DFT results

crystal & space group & case & method & remark & result \\
\hline
K2Ca6Si4O15 & P2/c & P_Si, site 4g at 0.27 0.25 0.93 & r2SCAN with HSE06 band edges & - & unpaired electron number in the q = +1 state 0.00; unpaired electron number in the q = 0 state 1; unpaired electron number in the q = -1 state 0.00 \\
Mg2HgCdSe4 & I-42m & V_Cd & r2SCAN+rVV10 with HSE06 band edges & further charges may be stable & unpaired electron number in the q = +2 state 0.00; unpaired electron number in the q = 0 state 0.00; unpaired electron number in the q = -1 state 1; unpaired electron number in the q = -2 state 0.00 \\
Sr2ZnS3 & Pnma & Li on Sr's site, site 4c at 0.24 0.25 0.96 & r2SCAN with HSE06 band edges & further charges may be stable & unpaired electron number in the q = +1 state 0.00; unpaired electron number in the q = 0 state 1; unpaired electron number in the q = -1 state 0.00 \\
SrCuAs & P6_3/mmc & O_As & r2SCAN with HSE06 band edges & - & unpaired electron number in the q = +1 state 0.00; unpaired electron number in the q = 0 state 1; unpaired electron number in the q = -1 state 0.00 \\
CuNbO3 & P2_1/c & C_O, site 4e at 0.05 0.06 0.81 & r2SCAN with HSE06 band edges & - & unpaired electron number in the q = +2 state 0.00; unpaired electron number in the q = 0 state 0.00; unpaired electron number in the q = -1 state 1; unpaired electron number in the q = -2 state 0.00 \\
LiGeSe2 & P-1 & N_Se, site 2i at 0.29 0.78 0.4 & r2SCAN with HSE06 band edges & further charges may be stable & unpaired electron number in the q = 0 state 1; unpaired electron number in the q = -1 state 0.00 \\
ScAl3N4 & Cm & Mg_Sc & r2SCAN with HSE06 band edges & - & unpaired electron number in the q = 0 state 1; unpaired electron number in the q = -1 state 0.00 \\
stannite Cu2BeSnS4 & - & Fe_Sn & r2SCAN with HSE06 band edges & further charges may be stable & unpaired electron number in the q = -1 state 5 \\